Computed values

Crystal; System; Theory; Remark; Result
adsorbed F atom on the W(100) surface; F at 1.2 at./nm², strongest binding site; RPBE on rescaled rev-vdW-DF2 geometries; the same calculation in rev-vdW-DF2 missed its lab check on pure metals; adsorption energy (F taken from gaseous HF minus ½ H2, negative if exothermic) -1.61 eV
one CO2 molecule on free-standing monolayer h-BN with a triangular 16-atom hole (ten B and six N) whose 12 rim atoms are replaced by O; the two faces of the relaxed defect are inequivalent, one labelled upper; r2SCAN+rVV10; r2SCAN+rVV10 missed its lab check on the few such cases measured; adsorption energy (in its physisorption well on the way in from above, negative if bound) -0.293 eV
atomic S on the Mo(100) surface; 1.3 S atoms/nm², most stable site; RPBE on rescaled rev-vdW-DF2 geometries; the same calculation in rev-vdW-DF2 missed its lab check on pure metals; adsorption energy (S taken from gaseous H2S minus H2, negative if exothermic) -2.88 eV
one HF molecule on defect-free suspended single-layer InSe; -; RPBE-D3(0) on r2SCAN+rVV10 geometries; r2SCAN+rVV10 missed its lab check on the few such cases measured; adsorption energy (in its physisorption well, negative if bound) -0.134 eV
clean AlSb(110); reaction P2(g) → P2* (adsorption of a growth species), 1.61 nm² cell; ωB97M-V//r2SCAN+rVV10; "not checked against measurements; includes a rearrangement of the surface"; adsorption energy (negative if bound) -0.84 eV
clean InAs(111)B-2×2; reaction Sb2(g) → Sb2* (adsorption of a growth species), 1.92 nm² cell; HSE06-D3(BJ)//r2SCAN+rVV10; "not checked against measurements; a bond of the slab itself opens"; adsorption energy (negative if bound) -1.97 eV
one N2 molecule on free-standing graphene with a 16-atom hole (four rings, fused as in pyrene) whose 10 rim atoms are replaced by O; -; RPBE-D3(0) on r2SCAN+rVV10 geometries; r2SCAN+rVV10 missed its lab check on the few such cases measured; adsorption energy (in its physisorption well, negative if bound) -0.117 eV
adsorbed Cl atom on the Rh(111) surface; Cl at 1.8 at./nm², strongest binding site; BEEF-vdW on rescaled rev-vdW-DF2 geometries; the same calculation in rev-vdW-DF2 missed its lab check on pure metals; adsorption energy (Cl taken from gaseous HCl minus ½ H2, negative if exothermic) -1.09 eV
atomic S on the TiN(100) surface; S at 1.4 at./nm², strongest binding site; BEEF-vdW on rescaled rev-vdW-DF2 geometries; the same calculation in rev-vdW-DF2 missed its lab check on pure metals; adsorption energy (S taken from gaseous H2S minus H2, negative if exothermic) -0.66 eV
atomic B on the Si-terminated C49-TiSi2(021) surface; axes a < c < b, 1.2 B atoms/nm², most stable site; r2SCAN+rVV10 on rescaled rev-vdW-DF2 geometries; "the same calculation in rev-vdW-DF2 missed its lab check on pure metals; the real surface would probably be partly covered by its own adatoms"; adsorption energy (B taken from gaseous BH3 minus 3/2 H2, negative if exothermic) -0.79 eV
atomic P on the ferromagnetic Ni(111) surface; 2.1 P atoms/nm², most stable site; RPBE on rescaled rev-vdW-DF2 geometries; the same calculation in rev-vdW-DF2 missed its lab check on pure metals; adsorption energy (P taken from gaseous PH3 minus 3/2 H2, negative if exothermic) -1.19 eV
one Ar atom on free-standing graphene with a trivacancy; -; HSE06-D3(BJ) on r2SCAN+rVV10 geometries; r2SCAN+rVV10 missed its lab check on the few such cases measured; adsorption energy (in its physisorption well, negative if bound) -0.103 eV
one Ne atom on free-standing graphene with a divacancy whose 4 rim atoms each carry one H; -; rev-vdW-DF2 on r2SCAN+rVV10 geometries; r2SCAN+rVV10 missed its lab check on the few such cases measured; adsorption energy (in its physisorption well, negative if bound) -0.045 eV
atomic B on the Si-terminated NbSi2(10-12) surface; 1.0 B atoms/nm², most stable site; RPBE on rescaled rev-vdW-DF2 geometries; the same calculation in rev-vdW-DF2 missed its lab check on pure metals; adsorption energy (B taken from gaseous BH3 minus 3/2 H2, negative if exothermic) -0.92 eV